Within r2SCAN, a (10-2)-oriented surface of YbCuGa3 [C2/m, no. 12] (YbCuGa3 termination above YbCuGa3) is found to have a workfunction of 4.08 eV. A (010)-oriented surface of CsSnSe3 [P-1, no. 2] (Cs termination above Se, from the bulk band edges) was studied in HSE06, where its IP equals 5.03 eV. Within PBE0, a Mg–Mg defect pair (Mg_B–Mg_B) in hexagonal BN (remark: the host may rearrange around Mg_B–Mg_B(+1); Mg_B–Mg_B can rearrange into a lower defect) is found to have a binding energy for Mg_B^× + Mg_B^• -> (Mg_B–Mg_B)^• (positive if bound) of 2.93 eV. Sr-site Li (Li_Sr) in alpha-NaFeO2-type SrHfN2 (at the allowed chemical potentials that minimize its formation energy) was studied in r²SCAN with HSE06 band edges, where its formation energy at the VBM for charge state +3 equals 0.42 eV, its formation energy at the VBM for charge state +2 equals 0.99 eV and its formation energy at the VBM for charge state -1 equals 1.38 eV. Within r2SCAN, the (010) surface of M-type LuTaO4 [C2/c] (ending in 2 O over Lu) is found to have a Δz of surface O (positive away from the slab center) of -0.02 Å. Se-site F (F_Se) in BaLaAgSe2S [Cmcm, no. 63] was studied in DD-RSH-CAM, where its E(0/+1) - E_VBM equals 2.56 eV, its donor ionization energy (0/+1) equals 0.05 eV, its acceptor ionization energy (−1/0) equals 2.58 eV and its E_CBM - E(−1/0) equals 0.03 eV. A (10-1)-oriented surface of K4Na2Si6O15 [C2/c, no. 15] (K termination above K, Na, O, O, O and Si, from the bulk band edges) was studied in r2SCAN, where its electron affinity equals -1.26 eV. Within r2SCAN, the (100) surface of A-site-ordered perovskite YCu3Mn4O12 [Im-3] (ending in 2 O over 2 O and 4 Mn) is found to have a workfunction of 5.90 eV. Within r2SCAN, the neutral Au vacancy (V_Au) in half-Heusler MnAuSn (gold chemical potential at its upper limit) is found to have a defect formation enthalpy ΔHf of 1.66 eV. Mg on In's site in In2Ti2O7 [C2/m] was studied in r²SCAN with HSE06 band edges, where its no. of unpaired electrons for defect charge +2 equals 1, its no. of unpaired electrons for defect charge +1 equals 0.00, its no. of unpaired electrons for defect charge 0 equals 1 and its no. of unpaired electrons for defect charge -1 equals 0.00. Hf hopping between interstitial positions in GeO2 [P4_2/mnm, no. 136] (rutile, net charge +4) was studied in HSE06 (remark: In r2SCAN a form with the displaced host atom further from the guest, or the host further rearranged, lies up to 0.7 eV below the lowest compact form), where its migration energy (Em) parallel to [0 0 1] equals 1.94 eV. Within r²SCAN+rVV10 with HSE06 band edges, interstitial H (H_i) in ordered HgGe0.5Si0.5As2 [I-4, no. 82] (at the allowed chemical potentials that minimize its formation energy) is found to have an E_form (EF at midgap) of 1.09 eV. Within r²SCAN with HSE06 band edges, a Li self-interstitial (Li_i) in LiCa7Ge3H3 [Pnma, no. 62] (at the allowed chemical potentials that minimize its formation energy) is found to have a formation energy at the VBM for charge state +1 of 0.25 eV and a formation energy at the VBM for charge state 0 of 1.48 eV. F on Te's site in ZnTe [F-43m] was studied in DD-RSH-CAM, where its E(−1/+1) - E_VBM equals 1.57 eV and its E_CBM - E(−1/+1) equals 1.23 eV. Within r²SCAN with HSE06 band edges, Y-site Mg (Mg_Y) in YBO2Se [Cmc2_1, no. 36] (remark: further charges may be stable) is found to have a FWHM at 300 K of the luminescence from electron capture by a centre of charge 0 of 0.47 eV. A (001)-oriented surface of CaYAu2Ga4 [Amm2, no. 38] (Au termination above 2 Ga and Y) was studied in r2SCAN, where its workfunction equals 4.39 eV. Within r2SCAN, a neutral S vacancy in FeTi4S8 [C2/m] (site 4i at 0.46 0 0.67, S-rich) is found to have a defect formation enthalpy ΔHf of 2.48 eV. Within HSE06, a (10-10)-oriented surface of Sn6SiO8 [P6_3mc, no. 186] (Sn termination above O, from the bulk band edges) is found to have an IP of 5.68 eV. Ca-site Li (Li_Ca) in CaGa2O4 [Pna2_1, no. 33] (4a site at (0.18, 0.49, 0.05)) was studied in HSE06, where its E(0/+3) - E_VBM equals 0.73 eV, its E_CBM - E(0/+3) equals 4.14 eV, its acceptor ionization energy (−1/0) equals 1.19 eV and its E_CBM - E(−1/0) equals 3.68 eV. Within r2SCAN, a (010)-oriented surface of Ba(N3)Cl [P2_1/m, no. 11] (Ba(N3)Cl termination above Ba(N3)Cl, from the bulk band edges) is found to have an electron affinity of 1.58 eV. Within HSE06, Al-site Ti (Ti_Al) in α-Al2O3 [R-3c, no. 167] (remark: shallow levels aren't counted) is found to have a most positive stable charge state of 1 e and a lowest stable charge state of -1 e. Within r2SCAN, the neutral Fe vacancy (V_Fe) in Sc2Fe3Si [P6_3/mmc, no. 194] (iron chemical potential at its upper limit) is found to have a defect formation enthalpy ΔHf of 2.51 eV. Within r²SCAN with HSE06 band edges, a Ti self-interstitial (Ti_i) in Lu2Ti4O11 [C2/c, no. 15] (at the allowed chemical potentials that minimize its formation energy) (remark: further charges may be stable) is found to have a formation energy at the VBM for charge state -2 of 11.86 eV. Within r²SCAN+rVV10 with HSE06 band edges, Br-site O (O_Br) in LiCaYBr6 [P-31c, no. 163] is found to have a FWHM at 300 K of the luminescence from electron capture by a centre of charge 0 of 0.64 eV.